At the SCAN0 level, cubic NaBaHgBi [F-43m, #216] (+1.5% isotropic strain within the (111) plane) shows a calculated energy gap of 1.71 eV. At the vdW-DF level, tetragonal HfZrPt2AlBi [I-4, #82] (-2% uniaxial deformation along [001]) shows a calculated energy gap of 0.86 eV.